DFT results

DFT (PBEsol) run on Au4InSb3 (space group Cmmm) finished: density of states within about 0.2 eV of the Fermi level = 0.453 states/eV per atom
TM run on Ti4MoRh3 (space group P4/mmm) finished: density of states within about 0.2 eV of the Fermi level = 0.879 states/eV per atom
BEEF-vdW run on FeCoIn (space group I4mm) finished: density of states within about 0.2 eV of the Fermi level = 0.754 states/eV per atom, mean Fermi velocity = 3.472 10⁵ m/s, spin polarisation near the Fermi level = -55.15 %, largest spin moment on one atom = 2.640 μB
optB86b-vdW run on Ge2HgS2Te (space group P-3m1), at 3 GPa finished: density of states within about 0.2 eV of the Fermi level = 0.199 states/eV per atom
DFT (PBEsol) run on Y4TiP5 (space group I4/m) finished: density of states within about 0.2 eV of the Fermi level = 0.279 states/eV per atom
DFT-LDA run on TaIr3Al2 (space group P4/mmm) finished: density of states within about 0.2 eV of the Fermi level = 0.262 states/eV per atom
r2SCAN meta-GGA run on CaBiSeS (space group R3m) finished: density of states within about 0.2 eV of the Fermi level = 0.577 states/eV per atom, mean Fermi velocity = 3.942 10⁵ m/s
WC run on Mg3Y4Sn (space group R-3m) finished: density of states within about 0.2 eV of the Fermi level = 0.786 states/eV per atom
HSEsol run on CaRuC (space group P4/nmm) finished: density of states within about 0.2 eV of the Fermi level = 0.279 states/eV per atom
r2SCAN meta-GGA run on Mo2Ni7 (space group C2/m) finished: density of states within about 0.2 eV of the Fermi level = 0.874 states/eV per atom
MGGAC run on Y2Ga2Se (space group R-3m) finished: density of states within about 0.2 eV of the Fermi level = 0.197 states/eV per atom
DFT (PBEsol) run on δ2-molybdenum mononitride finished: density of states within about 0.2 eV of the Fermi level = 0.459 states/eV per atom, mean Fermi velocity = 7.038 10⁵ m/s